First-principles data

formula	system	functional	remark	effective electron correlation energy (U) [eV]
(O2)_i in a-InGaZnO4	site beside a cavity, triplet O2 when q = 0, no metal–O bond at either end	DD-PBE0	a learned potential made the glass; not checked against measurements, and a related check on crystals missed; one site in one model	0.95